Computed values

Q: What does HSE06 on r²SCAN geometries give for an O vacancy (charge +1; the missing O was bonded to 1 In and 2 Zn; nearest metals Zn at 1.9 Å, Zn at 2.0 Å, In at 2.7 Å, Ga at 3.6 Å and Zn at 3.6 Å) in non-crystalline InGaZnO4 formed by cooling at 270 kelvin per picosecond (remark: not checked against measurements; a learned potential made the glass; this form is never the stable one in HSE06)?
A: The standard deviation of the full EPR spectrum due to In, Ga and H hyperfine splittings is 9.4 mT, the rms EPR linewidth ΔB_rms (whole pattern, In, Ga and H hyperfine structure, top-contributing nucleus left out) is 7.2 mT and the spin-density participation ratio normalised to a cell of about 170 atoms is 0.044.